trigonal Co₂Cu (P-3m1), -2% (0001) biaxial strain
functional: PBEsol
lattice constant a: 2.416 Å
lattice constant c: 6.171 Å
density: 9.655 g/cm³
mean distance to the nearest neighbour: 2.396 Å
shortest distance from Cu to its first shell of neighbours: 2.416 Å
longest distance from Cu to its first shell of neighbours: 2.536 Å

orthorhombic NaYVO₄ (Pbcm)
functional: PBE+U
lattice constant a: 11.91 Å
lattice constant b: 5.503 Å
lattice constant c: 5.372 Å

hexagonal Sc₂AlP₃ (P-6m2)
functional: r2SCAN
lattice constant a: 3.681 Å
lattice constant c: 9.373 Å
density: 3.168 g/cm³
mean distance to the nearest neighbour: 2.624 Å
shortest distance from Al to its first shell of neighbours: 2.588 Å
longest distance from Al to its first shell of neighbours: 2.588 Å

trigonal PdAu₂In (P3m1), under 8 GPa
functional: r2SCAN
lattice constant a: 3.026 Å
lattice constant c: 8.660 Å
density: 14.87 g/cm³
mean distance to the nearest neighbour: 2.744 Å

rhombohedral Ba₃WO₆ (R-3), -0.8% (0001) biaxial strain
functional: r2SCAN
lattice constant a: 10.24 Å
lattice constant c: 12.16 Å
density: 6.244 g/cm³
mean distance to the nearest neighbour: 2.151 Å
shortest distance from W to its first shell of neighbours: 1.943 Å
longest distance from W to its first shell of neighbours: 1.951 Å

PdNi3Ge4 (Pm), at 10 GPa
functional: PBEsol
lattice constant a: 5.340 Å
lattice constant b: 3.400 Å
lattice constant c: 5.743 Å
density: 9.127 g/cm³
mean distance to the nearest neighbour: 2.329 Å
shortest distance from Ni to its first shell of neighbours: 2.265 Å

tetragonal Pb₂HfTiO₆ (P4mm), +0.8% (001) biaxial strain
functional: PBE
lattice constant a: 4.061 Å
lattice constant c: 8.381 Å
density: 8.851 g/cm³
mean distance to the nearest neighbour: 2.087 Å
shortest distance from O to its first shell of neighbours: 1.796 Å
longest distance from O to its first shell of neighbours: 2.066 Å

monoclinic KFeSe₂ (C2/c), +1% (001) biaxial strain
functional: r2SCAN
lattice constant a: 7.437 Å
lattice constant b: 11.90 Å
lattice constant c: 5.653 Å
density: 3.671 g/cm³
mean distance to the nearest neighbour: 2.623 Å
shortest distance from Se to its first shell of neighbours: 2.359 Å